Q: What does r2SCAN with half a core hole give for an O atom (neighbours Ga at 1.81 Å (which has 4 O), Ga at 1.85 Å (4 O), Zn at 1.96 Å (4 O)) in a-In–Ga–Zn–O with cation ratio In:Ga:Zn = 3:2:1 (undefected host, quenched structure no. 7, broadening width 1 eV, energies corrected to reproduce the experimental peak in ZnO) (remark: such values missed their lab check; a learned potential made the glass)?
A: The O K-edge onset energy (σ = 0.25 Mb) is 532.92 eV, the intensity-weighted mean energy of the O K-edge absorption (528–548 eV) is 539.37 eV and the X-ray energy at which the O K-edge absorption has its only peak is 538.4 eV.

Task: estimate the r2SCAN with half a core hole result for the mean spectrum of 8 random O atoms in a-In–Ga–Zn–O with cation ratio In:Ga:Zn = 1:3:6 (undefected host, quenched structure no. 7, broadening width 1 eV, energies corrected to reproduce the experimental peak in ZnO) (remark: such values missed their lab check; a learned potential made the glass).
Answer: O K-edge onset energy (σ = 0.25 Mb) 531.77 eV, intensity-weighted mean energy of the O K-edge absorption (528–548 eV) 538.93 eV and X-ray energy at which the O K-edge absorption has its only peak 537.3 eV

Q: What does LAK with a full core hole on r2SCAN geometries give for an O atom (neighbours Ga at 1.92 Å (which has 4 O), In at 2.11 Å (5 O), In at 2.17 Å (5 O), In at 2.27 Å (6 O)) in amorphous In-Ga-Zn oxide (In:Ga:Zn = 2:1:1) (defect-free, quenched sample 5, 1 eV broadening, energy scale calibrated to ZnO's measured peak) (remark: such values missed their lab check; a learned potential made the glass)?
A: The O K-edge onset energy (σ = 0.25 Mb) is 531.95 eV, the intensity-weighted mean energy of the O K-edge absorption (528–548 eV) is 538.45 eV, the oxygen K-edge absorption peak energy (1st of 2 peaks) is 533.8 eV and the energy of the 2nd of 2 maxima in the oxygen K-edge X-ray absorption spectrum is 538.6 eV.

Task: estimate the LAK with a full core hole on r2SCAN geometries result for the mean spectrum of 48 random O atoms in amorphous In-Zn oxide (In:Zn = 1:5) (defect-free, 1 eV broadening, energy scale calibrated to ZnO's measured peak) (remark: such values missed their lab check; a learned potential made the glass).
Answer: O K-edge onset energy (σ = 0.25 Mb) 531.72 eV, intensity-weighted mean energy of the O K-edge absorption (528–548 eV) 538.53 eV and X-ray energy at which the O K-edge absorption has its only peak 534.5 eV

Q: What does r2SCAN with half a core hole give for an O atom (neighbours Zn at 1.95 Å (which has 4 O), In at 2.12 Å (6 O), In at 2.22 Å (6 O), Zn at 2.26 Å (6 O)) in amorphous In-Ga-Zn oxide (In:Ga:Zn = 2:1:3) (defect-free, quenched sample 3, 1 eV broadening, energy scale calibrated to ZnO's measured peak) (remark: such values missed their lab check; a learned potential made the glass)?
A: The O K-edge onset energy (σ = 0.25 Mb) is 531.49 eV, the intensity-weighted mean energy of the O K-edge absorption (528–548 eV) is 538.47 eV, the oxygen K-edge absorption peak energy (1st of 4 peaks) is 533.5 eV, the energy of the 2nd of 4 maxima in the oxygen K-edge X-ray absorption spectrum is 536.7 eV, the O K-edge XANES peak position (peak 3 of 4) is 539.8 eV and the photon energy of the 4th of 4 absorption maxima at the oxygen K edge is 546.0 eV.

Task: estimate the LAK with a full core hole on r2SCAN geometries result for an O atom (neighbours Zn at 1.98 Å (which has 4 O), In at 2.11 Å (5 O), Zn at 2.14 Å (4 O), In at 2.19 Å (5 O)) in amorphous In-Zn oxide (In:Zn = 2:1) (defect-free, quenched sample 8, 1 eV broadening, energy scale calibrated to ZnO's measured peak) (remark: such values missed their lab check; a learned potential made the glass).
Answer: O K-edge onset energy (σ = 0.25 Mb) 531.54 eV, intensity-weighted mean energy of the O K-edge absorption (528–548 eV) 538.00 eV, oxygen K-edge absorption peak energy (1st of 4 peaks) 533.3 eV, energy of the 2nd of 4 maxima in the oxygen K-edge X-ray absorption spectrum 536.7 eV, O K-edge XANES peak position (peak 3 of 4) 540.1 eV and photon energy of the 4th of 4 absorption maxima at the oxygen K edge 545.9 eV

Task: estimate the r2SCAN with a full core hole result for a random O atom in amorphous Ga-Zn mixed oxide with a molar Ga-to-Zn ratio of 1:2 (defect-free) (remark: such values missed their lab check; a learned potential made the glass).
Answer: photon energy at which the O K-edge cross-section first reaches 0.25 Mb, averaged over the 11 sites bonded to 1 Ga and 2 Zn (1 eV broadening, calibrated to the measured ZnO peak) 532.22 eV, photon energy at which the O K-edge cross-section first reaches 0.25 Mb, averaged over the 18 sites bonded to 1 Ga and 3 Zn (1 eV broadening, calibrated to the measured ZnO peak) 532.52 eV, photon energy at which the O K-edge absorption cross-section rises to 0.25 Mb (mean of the 6 sites where the absorber is bonded to 4 Zn, 1 eV broadening, calibrated on the experimental ZnO peak) 532.15 eV, center of gravity of the O K-edge absorption from 528 to 548 eV (mean of 56 sites, 1 eV broadening, energy scale calibrated to the measured ZnO peak) 538.67 eV, min E_centroid across 56 sites for O K-edge XAS (528–548 eV, 1 eV broadening, calibrated on the measured ZnO peak) 538.27 eV and O K-edge absorption centroid (528–548 eV, 1 eV broadening, calibrated to the measured ZnO peak, maximum over 56 sites) 539.09 eV

Task: estimate the LAK with a full core hole on r2SCAN geometries result for an O atom (neighbours Ga at 1.86 Å (which has 4 O), In at 2.17 Å (5 O), In at 2.22 Å (7 O), In at 2.41 Å (7 O)) in amorphous In-Ga mixed oxide with a molar In-to-Ga ratio of 2:1 (undefected host, quenched structure no. 4, broadening width 1 eV, energies corrected to reproduce the experimental peak in ZnO) (remark: such values missed their lab check; a learned potential made the glass).
Answer: O K-edge onset energy (σ = 0.25 Mb) 532.06 eV, intensity-weighted mean energy of the O K-edge absorption (528–548 eV) 538.38 eV, oxygen K-edge absorption peak energy (1st of 2 peaks) 533.5 eV and energy of the 2nd of 2 maxima in the oxygen K-edge X-ray absorption spectrum 538.5 eV

Q: What does r2SCAN with half a core hole give for an O atom (neighbours In at 2.03 Å (which has 5 O), In at 2.13 Å (5 O), In at 2.20 Å (6 O); 2.76 Å from the defect) at an O vacancy (charge +2; the missing O was bonded to 1 In and 1 Ga; nearest metals In at 2.3 Å, Zn at 2.9 Å, Ga at 3.1 Å, In at 3.2 Å and In at 3.3 Å) in melt-quenched amorphous InGaZnO4 (quench rate 3 K/ps) (1 eV smearing, energy calibration from the experimental ZnO peak position) (remark: such values missed their lab check; a learned potential made the glass; includes a lasting rearrangement of the glass)?
A: The O K-edge onset energy (σ = 0.25 Mb) is 530.11 eV, the intensity-weighted mean energy of the O K-edge absorption (528–548 eV) is 538.09 eV, the oxygen K-edge absorption peak energy (1st of 4 peaks) is 533.6 eV, the energy of the 2nd of 4 maxima in the oxygen K-edge X-ray absorption spectrum is 536.1 eV, the O K-edge XANES peak position (peak 3 of 4) is 539.2 eV and the photon energy of the 4th of 4 absorption maxima at the oxygen K edge is 545.5 eV.

Q: What does r2SCAN with a full core hole give for an O atom (of a hydroxyl; neighbours Ga at 1.98 Å (which has 5 O), In at 2.03 Å (4 O); H at 0.990 Å; 0.99 Å from the defect) at interstitial H (charge +1; as a hydroxyl; nearest metals In at 2.4 Å, Ga at 2.4 Å, Ga at 2.5 Å, In at 2.6 Å and In at 3.8 Å) in amorphous In-Ga oxide (In:Ga = 1:1) (1 eV broadening, energy scale calibrated to ZnO's measured peak) (remark: such values missed their lab check; a learned potential made the glass)?
A: The O K-edge onset energy (σ = 0.25 Mb) is 532.42 eV, the intensity-weighted mean energy of the O K-edge absorption (528–548 eV) is 539.77 eV, the oxygen K-edge absorption peak energy (1st of 3 peaks) is 538.5 eV, the energy of the 2nd of 3 maxima in the oxygen K-edge X-ray absorption spectrum is 542.1 eV and the O K-edge XANES peak position (peak 3 of 3) is 544.6 eV.

Q: What does r2SCAN with half a core hole give for an O atom (neighbours Ga at 1.81 Å (which has 4 O), Zn at 1.92 Å (4 O), Ga at 1.95 Å (5 O)) in amorphous Ga-Zn mixed oxide with a molar Ga-to-Zn ratio of 1:1 (undefected host, quenched structure no. 4, broadening width 1 eV, energies corrected to reproduce the experimental peak in ZnO) (remark: such values missed their lab check; a learned potential made the glass)?
A: The O K-edge onset energy (σ = 0.25 Mb) is 532.58 eV, the intensity-weighted mean energy of the O K-edge absorption (528–548 eV) is 539.48 eV, the oxygen K-edge absorption peak energy (1st of 5 peaks) is 535.0 eV, the energy of the 2nd of 5 maxima in the oxygen K-edge X-ray absorption spectrum is 537.1 eV, the O K-edge XANES peak position (peak 3 of 5) is 540.6 eV and the photon energy of the 4th of 5 absorption maxima at the oxygen K edge is 544.5 eV.

Task: estimate the r2SCAN with a full core hole result for an O atom (neighbours Zn at 1.93 Å (which has 4 O), Zn at 1.99 Å (4 O), In at 2.07 Å (6 O)) in amorphous In-Zn mixed oxide with a molar In-to-Zn ratio of 5:1 (undefected host, quenched structure no. 2, broadening width 1 eV, energies corrected to reproduce the experimental peak in ZnO) (remark: such values missed their lab check; a learned potential made the glass).
Answer: O K-edge onset energy (σ = 0.25 Mb) 531.20 eV, intensity-weighted mean energy of the O K-edge absorption (528–548 eV) 538.26 eV, oxygen K-edge absorption peak energy (1st of 5 peaks) 533.7 eV, energy of the 2nd of 5 maxima in the oxygen K-edge X-ray absorption spectrum 535.4 eV, O K-edge XANES peak position (peak 3 of 5) 538.4 eV and photon energy of the 4th of 5 absorption maxima at the oxygen K edge 543.6 eV

Task: estimate the r2SCAN with half a core hole result for an O atom (neighbours Ga at 1.84 Å (which has 5 O), Ga at 1.92 Å (5 O), In at 2.07 Å (5 O)) in amorphous In-Ga mixed oxide with a molar In-to-Ga ratio of 1:5 (undefected host, quenched structure no. 1, broadening width 1 eV, energies corrected to reproduce the experimental peak in ZnO) (remark: such values missed their lab check; a learned potential made the glass).
Answer: O K-edge onset energy (σ = 0.25 Mb) 531.72 eV, intensity-weighted mean energy of the O K-edge absorption (528–548 eV) 539.36 eV, oxygen K-edge absorption peak energy (1st of 3 peaks) 534.8 eV, energy of the 2nd of 3 maxima in the oxygen K-edge X-ray absorption spectrum 539.2 eV and O K-edge XANES peak position (peak 3 of 3) 542.4 eV

Q: What does LAK with a full core hole on r2SCAN geometries give for an O atom (neighbours Ga at 1.83 Å (which has 4 O), Ga at 1.91 Å (4 O), Zn at 1.93 Å (4 O)) in amorphous Ga-Zn mixed oxide with a molar Ga-to-Zn ratio of 2:1 (undefected host, quenched structure no. 2, broadening width 1 eV, energies corrected to reproduce the experimental peak in ZnO) (remark: such values missed their lab check; a learned potential made the glass)?
A: The O K-edge onset energy (σ = 0.25 Mb) is 532.53 eV, the intensity-weighted mean energy of the O K-edge absorption (528–548 eV) is 538.56 eV, the oxygen K-edge absorption peak energy (1st of 3 peaks) is 535.1 eV, the energy of the 2nd of 3 maxima in the oxygen K-edge X-ray absorption spectrum is 537.8 eV and the O K-edge XANES peak position (peak 3 of 3) is 540.3 eV.

Task: estimate the LAK with a full core hole on r2SCAN geometries result for an O atom (neighbours Zn at 2.09 Å (which has 4 O), In at 2.17 Å (6 O), In at 2.26 Å (6 O), In at 2.27 Å (6 O), Zn at 2.34 Å (4 O)) in amorphous In-Zn oxide (In:Zn = 1:3) (defect-free, quenched sample 7, rearranged to a lower form, 1 eV broadening, energy scale calibrated to ZnO's measured peak) (remark: such values missed their lab check; a learned potential made the glass).
Answer: O K-edge onset energy (σ = 0.25 Mb) 531.57 eV, intensity-weighted mean energy of the O K-edge absorption (528–548 eV) 538.24 eV, oxygen K-edge absorption peak energy (1st of 3 peaks) 533.1 eV, energy of the 2nd of 3 maxima in the oxygen K-edge X-ray absorption spectrum 535.9 eV and O K-edge XANES peak position (peak 3 of 3) 537.7 eV

Q: What does LAK with a full core hole on r2SCAN geometries give for an O atom (neighbours Ga at 1.87 Å (which has 4 O), Zn at 1.89 Å (4 O), In at 2.15 Å (6 O), In at 2.20 Å (6 O); 3.97 Å from the defect) at an O vacancy (charge 0; the missing O was bonded to 1 In and 2 Ga; nearest metals In at 1.3 Å, Ga at 1.8 Å, Ga at 2.4 Å, In at 3.3 Å and Zn at 3.5 Å) in a-In–Ga–Zn–O with cation ratio In:Ga:Zn = 2:3:1 (1 eV smearing, energy calibration from the experimental ZnO peak position) (remark: such values missed their lab check; a learned potential made the glass)?
A: The O K-edge onset energy (σ = 0.25 Mb) is 532.77 eV, the intensity-weighted mean energy of the O K-edge absorption (528–548 eV) is 538.95 eV, the oxygen K-edge absorption peak energy (1st of 2 peaks) is 536.4 eV and the energy of the 2nd of 2 maxima in the oxygen K-edge X-ray absorption spectrum is 539.6 eV.